Calculated properties

Formula; Space group; System; Theory; Result
TiZn2Sn; P4/mmm; -; LDA; atomic volume 15.6 Å³ per atom
SrPdSb; P6_3/mmc, No. 194; -; PET-OMAD-S (machine-learned potential); "modulus of rigidity (Hill average) 19.68 GPa; E_VRH 52.95 GPa; elastic stiffness constant C11 112.8 GPa; elastic stiffness constant C12 85.56 GPa; elastic stiffness constant C13 30.30 GPa; elastic stiffness constant C33 57.82 GPa"
ScZnAlO4; R3m, No. 160; -; rVV10; atomic volume 11.2 Å³ per atom
RbIrS2; R-3m; -; PET-OMAD-S (machine-learned potential); "modulus of rigidity (Hill average) 42.18 GPa; E_VRH 107.5 GPa; elastic stiffness constant C11 166.0 GPa; elastic stiffness constant C12 51.73 GPa; elastic stiffness constant C13 46.67 GPa; elastic stiffness constant C33 108.8 GPa"
HfSnS2Te2; P3m1, No. 156; -; r²SCAN+rVV10; heat of formation -0.64 eV per atom
MgCdHg2S4; I-42m, No. 121; constrained to the MgCdHg2Se4 lattice; PBE0; computed VBM–CBM gap 1.97 eV
HfRh4Zn2Si; P4/mmm, No. 123; -; r2SCAN; ρ(300 K) 15.3 micro-ohm cm
MgTlO6I; P312, No. 149; -; PBEsol; bulk modulus 123 GPa